Calculations on a neutral vanadium vacancy in MoV4Zr (F-43m, cubic) (24-site supercell) with r2SCAN yield a near-Fermi-level density of states (DOS, window half-width ≈ 0.4 eV) of 1.159 states/eV per atom.

Calculations on the (10-10) face of Al2GaP3 (P31m, trigonal) (d_slab = 5.8 Å) with optB88-vdW yield a computed lowest direct bandgap of 1.490 eV.

Calculations on a neutral S-on-Se antisite defect (site 3 of 3) in Cd7S5Se3Zn (P3m1, trigonal) (pure-element reservoirs, 48-atom supercell) with PET-OMat-S (machine-learned potential) yield a formation energy of -0.1 eV.

With r2SCAN, we obtain for AlCa6Zn (I4/mmm, tetragonal) a mean atomic volume of 34 Å3/atom.

Calculations on the (010) face of InSb2Zr (Amm2, orthorhombic) (d_slab = 7.9 Å) with AM05 yield an electron work function of 4.1 eV.

Calculations on Mo substituting for Ta in BRu3Ta (Pm-3m, cubic) (1 out of 8) with PBEsol yield a near-Fermi-level density of states (DOS, window half-width ≈ 0.4 eV) of 0.334 states/eV per atom.

Calculations on Mg5Se4Te (I4/m, tetragonal) with PET-OMAD-S (machine-learned potential) yield a mean atomic volume of 21 Å3/atom.

Calculations on a neutral Se-on-S antisite defect in N2S2SeY4 (C2/m, monoclinic) (pure-element reservoirs, 27-atom supercell) with SevenNet-l3i5 (machine-learned potential) yield a formation energy of 0.3 eV.

Calculations on Cl substituting for C in Zr2C (C2/m) (1 in 12) with r2SCAN yield a near-Fermi-level density of states (DOS, window half-width ≈ 0.4 eV) of 0.598 states/eV per atom.

Calculations on the (010) surface of In2Te (Cmcm) (19.4 Å film) with HSE06 yield a computed band-gap energy of 0.0 eV.

With SevenNet-0 (machine-learned potential), we obtain for LiNaSe2Zn (C2/m, monoclinic) a VRH shear modulus G of 12.00 GPa, a modulus of elasticity (Hill average) of 30.47 GPa, a Poisson's ratio (Hill) of 0.270, a polycrystalline longitudinal elastic wave velocity vl of 3.212 km/s, a transverse sound velocity vt of the polycrystalline aggregate of 1.803 km/s and a Debye temperature derived from elastic moduli of 210.7 K.

Calculations on a neutral O interstitial in Ti2FeIr (Fm-3m) (32-atom cell) with r2SCAN yield a near-Fermi-level density of states (DOS, window half-width ≈ 0.4 eV) of 0.525 states/eV per atom, a spin polarization ratio near the Fermi energy of 30.47 %, a net spin magnetization integrated over the cell of 7.415 μB and a largest on-site spin moment of 1.994 μB.

Calculations on the (001) face of pyrite-type GeN2 (Pa-3, cubic) (d_slab = 9.4 Å) with N12 yield a γ_surf of 1.6 J/m2.

Calculations on the (11-20) face of AmF2O2Rb (R-3m, rhombohedral) (d_slab = 6.3 Å) with LDA+U yield a computed band-gap energy of 1.5 eV.

With optB86b-vdW, we obtain for AlV5 (C2/m, monoclinic) a near-Fermi-level density of states (DOS, window half-width ≈ 0.4 eV) of 1.111 states/eV per atom.

With MACE-MPA-0 (machine-learned potential), we obtain for CoPtNiCuAl4 (I4mm) a formation energy of -0.6 eV/atom.